[r²SCAN] Gd₄Ni₂Si₂Bi (Pnma): formation energy E_f of the most favorable swap defect between two different elements = 1.19 eV
[r²SCAN+rVV10] La₃GeCl₃ (I4₁32): bulk modulus B0 = 36 GPa